Ni$_2$Se [Cmcm, No. 63] by vdW-DF2 -> computed bandgap 0.00 eV
CoCuP [F-43m] by PET-OMat-S (machine-learned potential) -> longitudinal wave velocity of the polycrystalline aggregate 5.735 km/s, v$_t$ (polycrystal) 2.630 km/s, Debye temperature Θ$_D$ from the average sound velocity 381.1 K
Ta4Pd [Fmmm] by EAM (force field) (remark: doubtful: it relaxed to a cell whose proportions differ from the given one's by over 8%) -> bulk elastic modulus 179 GPa
ordered Ba$_{0.5}$Sr$_{0.5}$MgSi [P4mm, No. 99], -2.4% uniaxial strain along [100] by r2SCAN -> density of states N(E) averaged over approximately E$_F$ ± 0.2 eV 0.067 states/eV per atom, energy relative to the unstrained structure 4.049 meV/atom, uniaxial stress σ (positive in tension) -1.998 GPa
PSF$_3$ [Pmn2$_1$, No. 31], at 2 GPa by HSE06+D3 -> computed minimum direct energy gap 6.203 eV, hole eff. mass (directional harmonic avg.) 1.697 m₀
Sb$_4$Ta$_2$O$_{11}$ [P-1, No. 2], +3% biaxial strain in the (001) plane, other dimensions held by AK13 -> electron effective mass m* 1.20 m₀
tetragonal Sr$_3$Ru$_2$O$_7$, -1.6% biaxial strain in the (001) plane by r2SCAN -> density of states N(E) averaged over approximately E$_F$ ± 0.4 eV 0.251 states/eV per atom, near-E$_F$ spin polarization -77.48 %, maximum local spin moment 1.423 μB, energy relative to the unstrained structure 8.265 meV/atom, mean biaxial stress (tension positive) -5.756 GPa
Zn$_2$CdS$_3$ [Cmc2$_1$, No. 36] by MACE-MPA-0+D3(BJ) (machine-learned potential) -> atomic volume 21.2 Å^3/atom